Computed values

HfTa2Nb2C5 (Imm2)
functional: PET-OMAD-S (machine-learned potential)
remark: without LO-TO splitting
highest zone-center phonon frequency: 653 cm⁻¹

tungsten(IV) sulfide (WS₂), freestanding sheet
functional: r2SCAN
density of states within about 0.2 eV of the Fermi level: 0.362 states/eV per atom

ordered Sn₀.₄₃₇₅Ge₀.₁₂₅Si₀.₄₃₇₅ (P3m1), P = 4 GPa
functional: r2SCAN
volume: 25.0 Å³ per atom

zinc-blende CdS (F-43m), +3% uniaxial strain along [001], other dimensions held
functional: r2SCAN
energy relative to the unstrained cell: 4.392 meV/atom
uniaxial stress, positive in tension: 2.131 GPa

Li2ClI (R-3m), -1.2% biaxial strain in the (10-10) plane
functional: LDA
remark: without LO-TO splitting
highest zone-center phonon frequency: 358 cm⁻¹

Tl₂CaSi₂ (P4mm), same cell size and shape as CaIn₂Si₂
functional: PBEsol
remark: doubtful: the k-mesh, or the interpolation on it, may be too coarse
density of states within about 0.2 eV of the Fermi level: 0.188 states/eV per atom

zinc selenite (ZnSeO₃) (Pbca), +0.75% strain applied along the [100] axis
functional: PBEsol
hole mass (harmonic mean over directions): 2.646 m_e
energy relative to the unstrained cell: 0.102 meV/atom
uniaxial stress, positive in tension: 0.537 GPa

Na₂Sb₄O₁₁ (R3̄c), (101̄0) biaxial strain, ε = +1%
functional: r2SCAN
energy relative to the unstrained cell: 1.644 meV/atom
mean in-plane stress, positive in tension: 2.412 GPa